{"formula": "Hf6GeBi2", "sg": "P-6, #174", "xc": "PBEsol", "formation energy [eV/atom]": -0.28}
{"formula": "Ta6FeRu", "sg": "Amm2, #38", "case": "1 + 1 superlattice", "xc": "r2SCAN", "calculated density [g/cm³]": 15.77, "mean nearest-neighbour (NN) spacing [angstrom]": 2.746, "lattice constant a [angstrom]": 4.518, "unit-cell parameter b [angstrom]": 6.429, "c-axis length [angstrom]": 9.013, "avg. distance from Ru to its 8 NNs [angstrom]": 2.763}
{"formula": "ordered Cu2Sn0.5Ge0.5STe2", "sg": "Pmm2, #25", "case": "1 + 1 superlattice", "xc": "HSE06", "formation energy [eV/atom]": -0.24}
{"formula": "Rh2PtAl4", "sg": "R-3m", "xc": "r2SCAN-L", "remark": "doubtful: it includes the strain energy of another functional's geometry", "formation energy [eV/atom]": -0.92}